DFT results

Crystal; System; Method; Remark; Energy relative to 0.25 perovskite SrTiO3 + 0.75 perovskite CaTiO3 [meV per formula unit]
superlattice of alternating (111) layers of perovskite SrTiO3 and CaTiO3; alternating layers 1 and 3 cation planes thick, mechanically free; LDA; not checked against measurements; 48.9